Crystal & Space group & Method & Formation enthalpy [eV per atom] \\
\hline
Y$_7$PdSe$_5$ (yttrium palladium selenide) & Cmcm & r2SCAN+rVV10 & -1.72 \\
intermetallic Sc$_3$Pt$_2$Ag$_3$ & P$\bar{6}$2m & r²SCAN & -0.75 \\
NiGeTe4 & P2/m & r2SCAN+rVV10 & -0.06 \\
SrAu8Bi3 & R3m & r²SCAN & -0.21 \\
Ba2Mn2F11 & P32 & r2SCAN+U & -3.30 \\
Mn$_2$Ga$_2$Se$_5$ (manganese gallium selenide) & P$\bar{3}$m1 & r2SCAN+rVV10 & -0.79 \\
C$_5$H$_{10}$N$_2$O$_8$Zn & P$\bar{1}$ & r2SCAN+rVV10 & -0.84 \\
Na$_4$Y$_3$PaSe$_8$ (sodium yttrium protactinium selenide) & R$\bar{3}$m & r2SCAN+rVV10 & -1.85 \\
BaCaVF$_7$ (barium calcium vanadium fluoride) & P2$_1$/c & r2SCAN+U & -3.83 \\
C$_{32}$H$_{28}$CaO$_{14}$PbS$_4$ & C2/m & r2SCAN+rVV10 & -0.42 \\
AsO$_2$Sc$_2$ & I4/mmm & r²SCAN & -2.80 \\
intermetallic Ca$_2$Pt$_2$In$_3$ & C2/m & r²SCAN & -0.82 \\
Hf$_2$MnGe$_2$ (hafnium manganese germanide) & C2/m & r²SCAN & -0.59 \\
PbP$_7$ (lead phosphide) & P2$_1$/c & r²SCAN & -0.05 \\
intermetallic FrAuSn$_2$ & Cmcm & r²SCAN & -0.31 \\
intermetallic VCr & Pm$\bar{3}$m & r²SCAN & 0.03 \\